Simulation summary

We ran r2SCAN with semicore states on an O atom (bonded to 2 In and 1 Ga at 1.83 to 2.15 Å) in amorphous indium gallium zinc oxide with an atomic ratio of In:Ga:Zn = 1:1:4 (defect-free, quenched sample 2) (remark: such values missed their lab check; a learned potential made the glass) and found that its quadrupole coupling C_Q of ¹⁷O is 4.18 MHz.

We ran rev-vdW-DF2 on MoO2Cl2 adsorbed on bare TiN(111), ending in Ti (coverage 1.08 per nm², intact) (remark: the same calculation in r2SCAN+rVV10 missed its lab check; partly dissociated, with a bond stretched by over 18%; at best metastable, as a reacted form is lower in r2SCAN+rVV10) and found that its adsorption energy (negative if bound) is -7.74 eV.

When the Ru(0001) slab with a single Ta-for-Ru substitution at 4.2 Å depth is calculated with RPBE on rescaled rev-vdW-DF2 geometries (remark: the same calculation in rev-vdW-DF2 missed its lab check on pure metals), the substitution energy (Ta taken from solid Ta, Ru returned to solid Ru) is -0.64 eV.

When an O atom (bonded to 1 In and 2 Ga; to 2 In and 1 Ga without the defect; 3.07 Å from the defect) at interstitial H (charge -1; as a hydroxyl; nearest metals Ga at 2.5 Å, In at 2.7 Å, Ga at 3.2 Å, In at 3.2 Å and Ga at 3.5 Å) in amorphous indium gallium zinc oxide with an atomic ratio of In:Ga:Zn = 2:2:1 is calculated with HSE06 on r2SCAN geometries (remark: such values missed their lab check; a learned potential made the glass; it may ionize in a larger cell; metals trap two of the electrons, and in HSE06 such forms are almost never as stable as charge +1; includes a lasting rearrangement of the glass), the quadrupole coupling C_Q of ¹⁷O is 4.50 MHz.

When a Cr_Ga center in monoclinic IGZO in P2/m (with its cations ordered, net spin 2 μB at charge +1 and 3 μB at charge 0) is calculated with r²SCAN (remark: such barriers missed their lab check, and real ones can be far lower), the classical capture barrier from the configuration-coordinate curves (electron capture at charge +1) is 0.14 eV.

When the etch step (*O)2Si(OH)2 + HF(g) → (*O)2SiF(OH) + H2O(g) (HF replacing OH, with a neighbouring group of the surface as the proton's relay) on hydroxylated α-quartz SiO₂(0001) with 9.7 geminal silanols per nm² (1.44 nm² cell) is calculated with transition-state theory on ωB97M-V//r2SCAN+rVV10 with a CCSD(T) cluster correction (remark: r2SCAN+rVV10 missed its lab check on barriers; a lower path may exist), the log10 of the rate of crossing the barrier in s⁻¹ (from the gas at 1 Torr, per free site, 25 °C) is -14.8, the log10 of the rate of crossing the barrier in s⁻¹ (from the gas at 1 Torr, per free site, 250 °C) is -7.6, the log10 of the rate of crossing the barrier in s⁻¹ (from the gas at 1 Torr, per free site, 600 °C) is -3.8, the log10 of the rate constant of crossing the barrier in s⁻¹ (from the adsorbed state, 25 °C) is -11.5, the log10 of the rate constant of crossing the barrier in s⁻¹ (from the adsorbed state, 250 °C) is -1.4 and the log10 of the rate constant of crossing the barrier in s⁻¹ (from the adsorbed state, 600 °C) is 3.9.

When polar orthorhombic (Pca21) HfO₂ with Gd on 6.25% of the cation sites and compensating vacancies on 1.56% of the O sites (stress-free, one quasi-random Hf30Gd2O63 cell, single domain, axis 1 the long one and 3 along the polarization as counted from fluorite) is calculated with LDA (remark: not checked against measurements), the elastic constant C44 is 90 GPa, the elastic constant C55 is 88 GPa and the elastic constant C66 is 126 GPa.

When the reaction Si-Si + H2O → Si-OH + H-Si of one molecule with one Si-Si bond in SiN:H (Si-rich, amorphous, H content 13 at.%, model Si₅₂N₅₆H₁₆) (at one 2.34 Å bond picked as typical, with the attacked Si bonded to 3 N and 1 Si, and the leaving Si to 2 N and 2 Si at angles of 98°, 118° and 121° to the bond) is calculated with rev-vdW-DF2 on r2SCAN+rVV10 geometries (remark: the same calculation in r2SCAN+rVV10 missed its lab check on reaction energies; the glass is a bond-switching model), the reaction energy (from the free gas and the empty glass, negative if favourable) is 0.39 eV.

We ran optB88-vdW//rev-vdW-DF2 on Mo((CH3)3CN)2(CH3NCH2)(N(CH3)2) adsorbed on Mo(110) (remark: the same calculation in rev-vdW-DF2 missed its lab check) and found that its formation energy (against Mo(s), CH4(g), NH3(g) and H2(g)) is 5.25 eV.

When adsorbed MoOCl₄ on Si-terminated Mo₅Si₃(110) is calculated with RPBE//rev-vdW-DF2 (remark: the same calculation in rev-vdW-DF2 missed its lab check), the adsorption energy (negative if bound) is -1.52 eV and the formation energy (against Mo(s), HCl(g), H2O(g) and H2(g)) is -2.20 eV.

When perovskite SrTiO3 ((110) film clamped to the lattice of CaRuO3, space group Imma, pseudocubic axes a ≤ b) is calculated with LDA (remark: not checked against measurements; functionals disagree on whether it's polar; omits the quantum motion that keeps real SrTiO3 non-polar), the ionic polarization from formal charges is 0.0 μC/cm².

When the reaction SiHCl3(g) → SiHCl2* + Cl* (dissociative adsorption; the two halves go to the two atoms of one dimer) at whichever two nearby dimer atoms give the lowest path (bare Ge and bare Ge) on clean Ge-terminated Si(001)-(2×1) (2.36 nm² cell) is calculated with transition-state theory on HSE06-D3(BJ)//r2SCAN+rVV10 (remark: r2SCAN+rVV10 missed its lab check on barriers), the log10 of the rate constant of crossing the barrier in s⁻¹ (from the adsorbed state, 800 °C) is 10.0 and the log10 of the rate constant of crossing the barrier in s⁻¹ (from the adsorbed state, 1000 °C) is 10.3.

We ran scalar-relativistic r2SCAN on an isolated O⁰–Rb⁰ atom pair (lowest electronic state found, the interaction energy over the bare nuclei's repulsion) (remark: not checked against measurements) and found that its screening function (0.45 Å apart) is 0.0896, its screening function (0.5 Å apart) is 0.0740, its screening function (0.6 Å apart) is 0.0518, its screening function (0.7 Å apart) is 0.0360, its screening function (0.8 Å apart) is 0.0241 and its screening function (0.9 Å apart) is 0.0158.

When an m-ZrO₂ (111) slab in vacuum (P21/c, 3 cation layers) (in-plane lattice relaxed, with areas as cut, bare) is calculated with r2SCAN+rVV10 (remark: the same calculation in HSE06 missed its lab check; the k-mesh can miss a band edge), the ionisation energy (from the bulk band edge, mean of both faces) is 7.24 eV.

When hexagonal gallium nitride in P6₃mc (wurtzite structure, in shear on (11-20) along [0001], other stresses relaxed) is calculated with r²SCAN, the distance between the Ga-N neighbours that the load stretches most (at 0% shear strain) is 1.949 Å, the distance between the Ga-N neighbours that the load stretches most (at 1.4% shear strain) is 1.951 Å, the distance between the Ga-N neighbours that the load stretches most (at 3.5% shear strain) is 1.955 Å, the distance between the Ga-N neighbours that the load stretches most (at 7% shear strain) is 1.963 Å, the distance between the Ga-N neighbours that the load stretches most (at 10.5% shear strain) is 1.973 Å and the distance between the Ga-N neighbours that the load stretches most (at 14% shear strain) is 1.986 Å.

When a surface Rh atom (bonded to 9 Rh, and to Cl and Al of the adsorbate; 0.1 Å above the adsorbate-free surface's top heavy atom) beside intact adsorbed AlMeCl2 on Rh(111) (clean surface) (coverage 1.01 per nm²) is calculated with RPBE ΔSCF on r2SCAN+rVV10 geometries (remark: its lab check passed, but had no case like this), the core-level Rh 3d5/2 binding energy (from the Fermi level, calibrated to one measured line) is 306.97 eV and the core-level Rh 3d5/2 binding-energy shift (relative to the substrate's own line) is -0.25 eV.

We ran rev-vdW-DF2 on r2SCAN+rVV10 geometries on lone aluminum atom on a free-standing one-layer 1H-MoS₂ membrane with a small pore of two neighbouring missing S columns (remark: the same calculation in r2SCAN+rVV10 missed its lab check) and found that its binding energy (at its deepest site, against the free atom, positive if bound) is 2.84 eV, its energy relative to the free atom (at the transition state for passing through) is -1.65 eV, its energy relative to an adatom on the pristine sheet (at its deepest site) is -1.34 eV and its energy relative to an adatom on the pristine sheet (at the transition state for passing through) is -0.15 eV.

When the O-site N dopant in amorphous InGaZnO (In/Ga/Zn = 3/1/2) (charge -1, as a nitride ion, with N bonded to Ga at 1.84 Å, Zn at 1.93 Å, Zn at 1.98 Å, In at 2.06 Å) is calculated with r²SCAN (remark: a learned potential made the glass), the highest harmonic wavenumber of the defect's atoms, with the host held is 727 cm-1 and the Bader charge of that N is -1.55 e.

We ran PBEsol on r2SCAN+rVV10 geometries on RP Ba₂HfO₄ ((001) film at 0% biaxial strain, space group I4/mmm, the ideal Ruddlesden-Popper cell's axes a ≤ b) (remark: not checked against measurements) and found that its mean Born effective charge of Ba along a is 2.57 e, its mean Born effective charge of Ba along b is 2.57 e, its mean Born effective charge of Ba along c is 2.98 e, its mean Born effective charge of Hf along a is 5.71 e, its mean Born effective charge of Hf along b is 5.71 e and its mean Born effective charge of Hf along c is 5.05 e.

When outward diffusion of H at the Si-terminated C54-TiSi2(111) surface (axes a < b < c, 1.5 H atoms/nm², from its most stable site up to 2.15 Å deep to that on the surface, no tunneling) is calculated with rev-vdW-DF2 + harmonic transition-state theory (remark: not checked against measurements; the clean surface is partly reconstructed; almost no barrier, so only a formal rate), the log10 of the rate constant in s⁻¹ (200 °C) is 13.0, the log10 of the rate constant in s⁻¹ (300 °C) is 13.0 and the log10 of the rate constant in s⁻¹ (400 °C) is 13.1.

We ran r2SCAN+rVV10 on a capacitor at V = 0 (film: wurtzite AlN (0001), both electrodes: CoSi₂ (001) with Co termination) (8 cation planes thick, fluorite-type CoSi2 strained to fit the film, abrupt single-domain model, planes counted from the interface that the polarization points away from) (remark: not checked against measurements; an electrode reconstructed) and found that its out-of-plane polar cation-anion offset in cation plane 7 is 0.57 Å and its out-of-plane polar cation-anion offset in cation plane 8 is 0.60 Å.

When orthorhombic B4 Ca2 Rh5 in Fmmm (r2SCAN structure, axes a < b < c) is calculated with r2SCAN + spin-orbit coupling, the product ρλ of resistivity and mean free path (constant mean free path, along a) is 18.2 ×10⁻¹⁶ Ω m², the product ρλ of resistivity and mean free path (constant mean free path, along b) is 20.7 ×10⁻¹⁶ Ω m², the product ρλ of resistivity and mean free path (constant mean free path, along c) is 16.8 ×10⁻¹⁶ Ω m² and the product ρλ of resistivity and mean free path (constant mean free path, from the conductivity's mean over directions) is 18.5 ×10⁻¹⁶ Ω m².

We ran ωB97M-V//ωB97X-D3(BJ) on the reaction of GeH₄ with HCOOH to form GeH₃OCHO and H₂ in the gas phase (remark: this method missed its lab check on activation energies) and found that its activation enthalpy at 298 K (from separated reactants, singlet path) is 153.7 kJ/mol.

We ran r2SCAN+rVV10 on rev-vdW-DF2 geometries on an ordered monolayer of the phosphonic acid C11H25O4P (R-PO(OH)2 → RPO3H* + H*, R = 11-hydroxyundecyl, H* on a surface anion) on clean monoclinic HfO₂(001) (2.53 molecules per nm², 2 per cell) (remark: this kind of calculation missed its lab check; such changes were mostly too negative; protons moved, so the layer isn't quite the equation's product; includes a rearrangement of the surface) and found that its change in work function on coating (the step in the vacuum level, with no band bending) is -1.48 eV.